Compound & Space group & Case & Functional & Result \\
\hline
Ni7O8 & Fm-3m & double counting: following, bands: r2scan, kelvin: 600, wavelength: 633 & r2SCAN+DMFT at 600 K with no U on the anions, paramagnetic, at long wavelengths & long-wave refractive index by DMFT 2.80 \\
Ta5VC3 & P31m & - & r2SCAN & volume 13.4 Å³/atom \\
Hf10CuGa2Sb5 & Cm & element: Sb & r2SCAN+rVV10, harmonic & lowest optical phonon at Γ (negative if imaginary) by r2SCAN 54 cm⁻¹; highest phonon at Γ without the LO shift by r2SCAN 238 cm⁻¹; lowest phonon among the waves that double the cell (negative if imaginary) by r2SCAN 45 cm⁻¹; most imaginary phonon (negative, or 0 if there is none) by r2SCAN 0 cm⁻¹; top of the phonon spectrum by r2SCAN 240 cm⁻¹; mean phonon frequency by r2SCAN 136 cm⁻¹ \\
CaWN2 & I-42d & - & r2SCAN & magnetic moment 0.00 μB/atom \\
Tc4Os4CN & P3m1 & - & r2SCAN & depth of absorption at 30.4 nm by TDDFT 20.3 nm; depth of absorption at 58.4 nm by TDDFT 3.9 nm; reflectance at 30.4 nm by TDDFT 0.76 %; reflectance at 58.4 nm by TDDFT 37.8 % \\
KLiC2 & Pnma & - & r2SCAN+rVV10 & density 1.79 g/cm³; energy above competing phases 78 meV/atom; cohesive energy 4.47 eV/atom \\
BaW6O12 & R-3 & temperature: 300 & r2SCAN & lattice thermal conductivity in its best direction at 300 K by the Boltzmann equation in r2SCAN 5.02 W/(m K); mean lattice thermal conductivity with one isotope of each element at 300 K by the Boltzmann equation in r2SCAN 4.05 W/(m K); share of the heat-carrying phonons' scattering that is by four-phonon collisions at 300 K by the Boltzmann equation in r2SCAN 5.5 %; free path beyond which half of the heat is carried at 300 K by the Boltzmann equation in r2SCAN 45.9 nm; lattice thermal conductivity along a at 300 K by the Boltzmann equation in r2SCAN 3.54 W/(m K); lattice thermal conductivity along b at 300 K by the Boltzmann equation in r2SCAN 3.54 W/(m K) \\
TiNbS3 & R-3 & - & r2SCAN & calculated band gap 0.00 eV \\